| Crystal | Symmetry | Case | Method | Result | experiment |
|---|---|---|---|---|---|
| Ba2ZnBi2 | Ibam | - | DFT (PBE) | mass density 6.53 g/cc; formation energy with respect to competing phases -37 meV per atom; crystal binding energy relative to isolated atoms 2.76 eV per atom | - |
| Ti2WB6 | P6/mmm | - | DFT (PBE) | volume per atom 9 Å³ per atom | - |
| Mn3Co3B2 | Amm2 | double counting: fixed, kelvin: 600 | PBEsol+DMFT at 600 K with a fixed double counting, paramagnetic | paramagnetic DMFT band gap 0.0 eV; maximum persistent local moment μ_loc (one Cartesian component, paramagnetic DMFT) 3.4 μB; maximum DMFT instantaneous local moment √⟨m_z²⟩ 3.61 μB | - |
| BaMoSi2O6 | I4/m | - | r2SCAN+U | calculated band gap E_g 2.7 eV | - |
| Bi6Cd3Te2Cl8 | C2/m | no spin | r2SCAN+rVV10 | mass density 6.20 g/cc; crystal binding energy relative to isolated atoms 2.69 eV per atom | - |
| Li5Sn | Immm | - | DFT (r2SCAN) | mass density 2.40 g/cc; formation energy with respect to competing phases 31 meV per atom; crystal binding energy relative to isolated atoms 2.17 eV per atom; density of states at the Fermi energy 0.17 per eV per atom | - |
| VCr2Os2 | I4/mmm | - | DFT (PBE) | shear modulus 118 GPa; modulus of elasticity 311 GPa | - |
| vacancy-ordered double perovskite cesium tellurium iodide | - | - | r2SCANh | formation energy per atom -1.0 eV per atom | - |
| Hg3Se2S | C2 | - | HSE06+D3 | formation energy per atom -0.3 eV per atom | - |
| K(NH3)BH4 | R3m | - | DFT (PBE) | magnetic moment per atom 0.0 μB/atom | - |
| AgBiTeBr2 | Cmcm | - | hybrid DFT (HSE06) | calculated band gap E_g 1.7 eV | - |
| NaVF6 | Fm-3m | - | r2SCAN+U | magnetic moment per atom 0.0 μB/atom | - |
| Sr2CuWO6 | I4/m | - | hybrid DFT (HSE06) | formation energy per atom -2.3 eV per atom | - |
| AcTcO3 | R-3c | - | DFT (r2SCAN) | formation energy per atom -2.5 eV per atom | - |
| Sr2TiTaO6 | I4/m | - | DFT (r2SCAN) | mass density 6.63 g/cc; formation energy with respect to competing phases -1 meV per atom; crystal binding energy relative to isolated atoms 6.67 eV per atom; density of states at the Fermi energy 0.23 per eV per atom | - |
| FeRe2O8 | P21 | - | r2SCAN+U | volume per atom 17 Å³ per atom | - |
| K3ZnPH2 | R3m | - | DFT (r2SCAN) | mass density 2.17 g/cc; formation energy with respect to competing phases 12 meV per atom; crystal binding energy relative to isolated atoms 2.14 eV per atom | - |
| LiEuN | P42/mmc | - | DFT (r2SCAN) | maximum local moment m_max 6.57 μB; net magnetization 1.65 T; unsigned degree of spin polarisation at E_F 94 %; min(E_non-FM) − E_FM 25 meV per magnetic atom | - |
| Ta3SBr7 | Cm | - | an optimally tuned hybrid with spin-orbit coupling | calculated band gap E_g 1.8 eV | - |
| UTa4C5 | R-3m | - | DFT (PBEsol) | E_g (PBEsol, f bands excluded, Hubbard-I valence) 0.0 eV | - |
| Na2ZnSiS4 | I-4 | - | r2SCAN+rVV10 | mass density 2.58 g/cc; crystal binding energy relative to isolated atoms 3.75 eV per atom | - |
| Li2Si | R-3m | - | DFT (PBE) | mass density 1.39 g/cc; formation energy with respect to competing phases 39 meV per atom; crystal binding energy relative to isolated atoms 2.81 eV per atom; density of states at the Fermi energy 0.18 per eV per atom | Li2Si (C2/m): density 1.364 g/cm³ |
| scheelite-type BaMoO4 | I41/a | - | r2SCAN+U | mass density 4.91 g/cc; formation energy with respect to competing phases -113 meV per atom | density 4.975 g/cm³ (298 K) |
| CsPdF3 | I4/mcm | - | hybrid DFT (HSE06) | calculated lowest direct bandgap 1.37 eV | - |
| CeCoAl4 | Pmma | - | DFT (r2SCAN) | formation energy per atom -0.5 eV per atom | - |
| SbBO3 | Pna21 | compare: mixture | LDA against the same mixture | energy above the competing phase assemblage in the local-density approximation 70 meV per atom | - |
| LiZnScN2 | P3m1 | - | hybrid DFT (HSE06) | calculated lowest direct bandgap 3.50 eV | - |
| CsFeSiO4 | Pna21 | - | r2SCAN+U | magnetic moment per atom 0.0 μB/atom | - |
| CoMn2O5(OH) | Pmn21 | - | a test of r2SCAN+U's magnetic order (no splitting calculated) | average altermagnetic spin splitting (HSE06) 0.000 eV | - |
| CaMnO4 | I41/amd | - | DFT (r2SCAN) | formation energy per atom -2.2 eV per atom | - |
| BaMnO4 (barium manganate) | I41/a | - | r2SCAN+U | mass density 4.56 g/cc; formation energy with respect to competing phases 104 meV per atom; density of states at the Fermi energy 0.09 per eV per atom | BaMnO4 (Pnma): density 4.85 g/cm³ (298 K) |
| Li2NiF5 | P2/m | - | r2SCAN+U | maximum local moment m_max 0.91 μB; net magnetization 0.00 T; min(E_non-FM) − E_FM -50 meV per magnetic atom | - |